DFT results

With PET-OMat-S (machine-learned potential), we obtain for tetragonal ordered In$_{0.25}$Ga$_{0.25}$Al$_{0.5}$N [P$\bar{4}$2m] a lowest zone-center optical phonon frequency (negative if imaginary) of 153.3 1/cm.
Calculations on SnGe<sub>2</sub> [Pnnm] with PET-OMAD-S (machine-learned potential) (remark: doubtful: it relaxed to a cell whose proportions differ from the given one's by over 8%) yield a lowest zone-center optical phonon frequency (negative if imaginary) of -28.59 1/cm.